First-principles data

Crystal  Symmetry  System  Method  Remark  Result
zinc-blende ZnS  -  V_Zn center, M_tot = 0 μ_B at q = 0, M_tot = 1 μ_B at q = -1  HISS  one charge is never the lowest (negative U); from an extrapolated curve; such values missed their lab check  relaxation energy (charge 0, from the geometry of charge -1) 2.01 eV
dissociation of adsorbed (CH3)3CNH2 into adsorbed CH3C(CH2)(CH3)NH2 and H on C2H5-precovered Ru(0001) (4.9 C2H5 per nm²)  -  slab area 1.02 × 10⁻¹⁴ cm² per cell  rev-vdW-DF2  the layer has a lower arrangement that the search missed; the layer rearranges into a higher form than its reference, and a lower one may exist; the search may have missed a lower arrangement of the layer  C-H distance in the transition state (breaking bond) 1.54 Å; magnitude of the transition state's imaginary frequency (rigid slab) 998 cm-1; net Bader charge on the adsorbate in the transition state -0.07 e; zero-point correction to the forward barrier -0.17 eV
Gd-substituted m-phase Hf0.5Zr0.5O2 (P21/c) with a Gd cation fraction of 12.5% and a compensating O-vacancy fraction of 3.12%  -  epitaxially strained to the (001) plane of the polar phase at 0% biaxial strain, in its own lowest-energy orientation, single Hf14Zr14Gd4O62 SQS  LDA  not checked against measurements  energy relative to the polar Pca21 film -6.8 meV per formula unit
TiN(111), with a full layer of O in the places of the next N, and H on one O in three  -  band of the symmetric Ti-O stretch of O bonded to three Ti (the lower in wavenumber of 2 such; 7 modes per cell), 0.9 nm² cell  rev-vdW-DF2  such values missed their lab check in r2SCAN+rVV10; an idealized termination  harmonic wavenumber (intensity-weighted mean) 527 cm-1
ceria (CeO2)  Fm-3m, #225  copper dopant on a cerium site  r²SCAN with HSE06 band edges  less sure for a partly filled d or f shell; r2SCAN misplaces the host's 4f levels; a lower state may be missing; the host's gap may be too narrow; this method missed its lab check  transition level above valence band (-1/-2) 1.99 eV; transition level below conduction band (-1/-2) 1.63 eV; transition level above valence band (-2/-3) 3.00 eV; transition level below conduction band (-2/-3) 0.63 eV
ZrSi2  Cmcm, #63  Ni diffusion via vacancies, Zr-site substitution with a V_Zr partner, c < a < b setting  optB86b-vdW on r²SCAN geometries  the same calculation in r2SCAN missed its lab check  activation energy of diffusion at a fixed vacancy concentration 3.28 eV
substitutional Mn on the Ru site of the Σ9(221)[1-10] symmetric tilt grain boundary in CsCl-type RuAl  -  with 3.75 solute atoms per square nanometre  PBEsol + Landauer transport  the same calculation in r2SCAN missed its lab check on pure metals' clean boundaries; what a magnetic solute adds depends strongly on the functional; may not be converged  specific resistance of one spin channel alone (spin up) 2.38 fΩ m²; specific resistance of one spin channel alone (spin down) 2.48 fΩ m²
amorphous oxide of In and Zn in the atomic ratio 5:1  -  O atom (bonded to 4 In; to 3 In without the defect; 2.74 Å from the defect) at interstitial H (charge -1; as H on metal; nearest metals In at 1.9 Å, In at 2.0 Å, In at 2.9 Å, In at 3.1 Å and In at 3.3 Å)  LAK on r²SCAN geometries  such values missed their lab check; a learned potential made the glass; usually not the lowest form at this charge; includes a lasting rearrangement of the glass  quadrupole coupling C_Q of ¹⁷O -2.44 MHz
the reaction SiHCl3* → SiHCl2* + Cl* on Si-terminated tetragonal WSi2(112) precovered with 14.5 F per nm²  -  1.24 nm² cell  RPBE//rev-vdW-DF2  the layer has a lower arrangement that the search missed; the surface itself rearranges; counts from the reactant's rearranged layer; the top may be too high, as its layer is in a higher form than the reactant's; may include a further rebuilding of the surface; only an estimate, as no saddle converged; it binds differently on the clean surface  energy of the transition state less that on the clean surface, both relative to the gas 2.00 eV
Si2N2O  -  struck Si lattice atom, sinoite structure, axes c < b < a, bonded to 3 N and 1 O, 200-atom cell at 0 K, recoil about 3° off [010] and 31° from pointing at a bonded neighbour, passing 0.9 Å from the N atom 1.5 Å ahead  r²SCAN molecular dynamics  -  farthest excursion of the struck atom (after a recoil of 11.9 eV) 1.05 Å; farthest excursion of the struck atom (after a recoil of 17.2 eV) 1.64 Å; farthest excursion of the struck atom (after a recoil of 20.6 eV) 1.91 Å; farthest excursion of the struck atom (after a recoil of 24.8 eV) 2.22 Å; farthest excursion of the struck atom (after a recoil of 29.7 eV) 2.73 Å; farthest excursion of the struck atom (after a recoil of 35.7 eV) 3.45 Å
beta-Ga2O3  -  (S_O + Li_Ga) complex, charge 0, on the Ga site with 4 O at 1.84 to 1.87 Å and the O site with 3 Ga at 1.84 to 1.94 Å, atom: S with 1 O at 1.73 Å, 2 Ga at 2.29 to 2.52 Å and 1 Li at 2.52 Å, part of the defect  r²SCAN ΔSCF  such values missed their lab check, which had only other elements  core-level S 2p binding-energy shift (relative to S on O's site at charge 0) 1.30 eV; initial-state part of the S 2p shift (relative to S on O's site at charge 0) 1.24 eV; final-state (screening) part of the S 2p shift (relative to S on O's site at charge 0) 0.06 eV
clean Si(001)-2×1  -  band of the Si-H stretch of SiH bonded to three Si (one mode per cell) at the reacting site after the step GeH3CH3(g) → GeH2CH3* + H* (at the two atoms of one dimer (bare Si and bare Si)), 2.4 nm² cell  rev-vdW-DF2  the product may have lower forms  harmonic wavenumber 2075 cm-1